First-principles data

## 4H-silicon carbide, O-F pair (O_C–Fᵢ), 4H polytype, charge 0, spin 1/2, on the quasi-cubic site of C, about Cs symmetry
PBEsol on HSE06 geometries results
net spin on all the C atoms: 0.27 electrons
net spin on all the F atoms: 0.02 electrons
net spin on all the O atoms: 0.01 electrons
net spin on all the Si atoms: 0.70 electrons

## α-quartz silicon dioxide in P3₂21, C-Ge pair (C_O–Ge_Si), charge 0, spin 1, about C1 symmetry
r²SCAN on HSE06 geometries results
net spin on all the C atoms: 1.73 electrons
net spin on all the Ge atoms: 0.03 electrons
net spin on all the O atoms: 0.21 electrons
net spin on all the Si atoms: 0.04 electrons